Simulation summary

formula & symmetry & system & method & remark & smallest-magnitude principal value of the ¹⁷⁷Hf hyperfine tensor [MHz] & principal component of A(¹⁷⁷Hf) with the second-largest magnitude [MHz] & ¹⁷⁷Hf HFC principal value A_ii (greatest in magnitude) [MHz] \\
\hline
monoclinic HfO2 & P21/c & C on O's site next to W on Hf's site, charge -1, spin 1/2, on the O site with 4 Hf at a mean 2.20 Å, about C1 symmetry, nucleus: Hf with 6 O at 2.06 to 2.24 Å and 1 C at 2.29 Å, 3.53 Å from the atom with the most spin & HSE06 & hardly checked against measurements for such a metal; the isotropic part lacks core polarization & -7.87 & -8.00 & -10.8 \\